Simulation summary

tetragonal BaCaTe4 [P4/nbm, no. 125] was studied in r²SCAN+D3(BJ)-ATM, where its energy of formation equals -1.34 eV per atom. Within vdW-DF3-opt1, Zn incorporated on the Ir sublattice in D019 WIr3 (1/18 substitution) is found to have a density of states within about 0.4 eV of the Fermi level of 0.593 states/eV per atom. Within DFT (r2SCAN), orthorhombic Nb2PdPtGe2 [Pmc21, no. 26] is found to have a transverse speed of sound in a polycrystal of 2.444 km/s and an elastic Debye temperature of 325.2 K. Within BEEF-vdW, the (110) surface of Ta2NbRu2Cu [P4mm] (8.5 Å film) is found to have a density of states within about 0.2 eV of the Fermi level of 0.690 states/eV per atom. Within DFT (r2SCAN), Au incorporated on the Cd sublattice (site 1 of 3) in monoclinic Cd3ZnSSe3 [Pm, no. 6] (1/12 substitution) is found to have a substitution energy of 2.42 eV. Within DFT (r2SCAN), the (010) surface of In2AlBSb4 [Cm] (10.7 Å film) is found to have a surface energy of 0.35 J/m². Within hybrid DFT (HSE06), Sb substituting for Si in SrCu2SiS4 [I-42m] (1 in 4) (remark: doubtful: it includes the strain energy of another functional's geometry) is found to have a substitution energy of 3.59 eV. triclinic Pb2SnMgS4 [P-1, no. 2] was studied in hybrid DFT (HSE06), where its calculated band gap equals 0.87 eV. monoclinic Ag2In2SSe3 [C2, no. 5] was studied in DFT-LDA (remark: doubtful: it includes the strain energy of another functional's geometry), where its energy of formation equals -0.36 eV per atom. Within hybrid DFT (HSE06), the (10-10) trigonal TaW4Mo surface [P-3m1, no. 164] (11.7-Å-thick slab) is found to have a work function of 4.27 eV. The (010) surface of BaAu2GeTe4 [I222] (7.9 Å film) was studied in hybrid DFT (HSE06), where its electron affinity equals 4.09 eV. In substituting for Cd (next to 3 S and 1 Se) in Cd6S4SeTe [R3] (1 in 12) was studied in MACE-MPA-0+D3(BJ) (machine-learned potential), where its substitution energy equals 0.48 eV. Within hybrid DFT (HSE06), the (11-20) rhombohedral CoPt2Cu surface [R3m, no. 160] (4.0-Å-thick slab) is found to have a net moment of 0.80 μB per atom. Within LAK, a neutral H interstitial in Mg2OS [Pmmn] (32-atom cell, from the pure elements) (remark: doubtful: it includes the strain energy of another functional's geometry) is found to have a defect formation energy of 4.23 eV. Within rVV10, Cr incorporated on the vanadium sublattice in monoclinic V2CdCl6 [C2/m, no. 12] (1/6 substitution) (remark: not the ground state) is found to have a substitution energy of 0.90 eV. Hf incorporated on the Nb sublattice in tetragonal potassium niobium oxide [P4mm, no. 99] (1/6 substitution) was studied in vdW-DF (remark: doubtful: the moment doesn't fit the electron count, so bands are partly filled on this k-mesh), where its net spin moment of the cell equals 0.520 μB and its largest spin moment on one atom equals 0.048 μB. Within DFT (PBEsol), monoclinic CoPt2Ni [Cm, no. 8] (remark: doubtful: it relaxed to a cell whose proportions differ from the given one's by over 8%) is found to have a density of states within about 0.4 eV of the Fermi level of 1.287 states/eV per atom, a spin polarisation near the Fermi level of -44.29 % and a largest spin moment on one atom of 1.924 μB. Within DFT (r2SCAN), As incorporated on the Si sublattice (8-fold site) in hexagonal Hf5Si4 [P63/mcm, no. 193] (doped with 6.25% arsenic) is found to have a density of states within about 0.4 eV of the Fermi level of 0.374 states/eV per atom. Cl incorporated on the S sublattice in WC-type hafnium monosulfide (1/18 substitution) was studied in DFT (PBEsol), where its density of states within about 0.4 eV of the Fermi level equals 0.256 states/eV per atom. Ti incorporated on the Mn sublattice in rhombohedral Ge2MnSe4 [R-3m, no. 166] (1/4 substitution) was studied in HISS, where its net spin moment of the cell equals 11.64 μB and its largest spin moment on one atom equals 4.358 μB. The (001) surface of LaPd2Au [Pmma] (13.7 Å film) was studied in SOGGA, where its work function equals 3.81 eV. Within PET-OMat-S (machine-learned potential), the (001) orthorhombic Zr2TiRh3 surface [Immm, no. 71] (14.6-Å-thick slab) is found to have a surface energy of 1.33 J/m². Within DFT (r2SCAN), the (11-20) rhombohedral ScRu2CoGa4 surface [R-3m, no. 166] (4.2-Å-thick slab) is found to have a density of states within about 0.2 eV of the Fermi level of 0.479 states/eV per atom, a spin polarisation near the Fermi level of -6.91 % and a largest spin moment on one atom of 1.850 μB. Within HSE12, cubic NbGaF6 [Fm-3m, no. 225] is found to have a calculated smallest direct gap of 4.417 eV.